Computed values

EV93 run on CoFe3(100) (P4/nmm), film thickness 8.4 Å finished: N(E) within ~0.2 eV of EF = 0.843 states/eV per atom, electron spin polarization in an energy window around EF = -65.39 %, highest spin moment of any atom = 3.020 μ_B
r²SCAN run on Rh3W (P63/mmc), Ir-for-W substitution (IrW), sublattice concentration 1/6 finished: cell parameter a = 5.463 Å, c lattice constant = 4.341 Å, ⟨dNN⟩ (dopant site, 12-fold coordination) = 2.712 Å, change in cell volume per atom = -0.083 %
r²SCAN run on Fe13Ge3 (Pm-3m) finished: cell parameter a = 5.769 Å; vs measured: a = 5.763 Å
PBEsol run on RuN2 (Pnnm), (001) surface, 5.3 Å film finished: surface energy = 1.71 J m-2
PBEsol+SOC run on Ba2Se3S (P1) (remark: doubtful: differences from other cells or methods may come from unequal k-meshes, smearings or other settings) finished: calculated largest gap near EF = 0.727 eV, calculated energy of the lowest unoccupied state relative to the highest occupied state = 0.727 eV
PBEsol run on Cr4Ru, (100)-oriented film, ~10 Å thick ({210} of the parent cubic lattice), outermost Cr replaced by W finished: average nearest-neighbor distance = 2.401 Å, height difference Δz between the highest and lowest atoms = 8.801 Å, first-neighbor distance from a substitutional site to the film's host atoms = 2.451 Å
PET-OMAD-S (machine-learned potential) run on Ba4I5P(010) (C2/m), film thickness 9.7 Å finished: surface energy = 0.29 J m-2
r²SCAN+SOC run on Mo10Ta(100) (C2/m), film thickness 16.8 Å finished: surface energy = 3.48 J m-2
MS-PBEl run on Ba3Sc2TaO9 (P-3m1) finished: N(E) within ~0.4 eV of EF = 0.542 states/eV per atom
LDA run on LaTlI (P-3m1), sheet, 2 layers finished: IP = 4.25 eV
r²SCAN run on L12 Al3Ti, Pb-for-Ti substitution (PbTi), 12.5% Pb doping finished: cell parameter a = 4.004 Å, ⟨dNN⟩ (dopant site, 12-fold coordination) = 2.915 Å, change in cell volume per atom = 3.734 %
r²SCAN run on NbO8TaV2 (Immm) finished: highest spin moment of any atom = 1.604 μ_B
r²SCAN run on BaAgGa3 (I4mm), neutral Ba vacancy, 25-atom cell, from the pure elements (remark: doubtful) finished: E_form = 3.57 eV
PBEsol+DMFT run on FeMnSi (P-62m) finished: largest lasting magnetic moment of any d shell in the paramagnetic regime = 2.562 μ_B, largest instantaneous d-shell magnetic moment = 2.957 μ_B
SG4 run on ILi2O6Y(11-20) (R-3), film thickness 7.7 Å finished: electron affinity = 5.01 eV
HSE06 run on Al3BaZn (I4mm), neutral vacant Zn site (VZn), vs. pure elements, 45 atoms/cell (remark: doubtful: it includes the strain energy of another functional's geometry) finished: E_form = 1.47 eV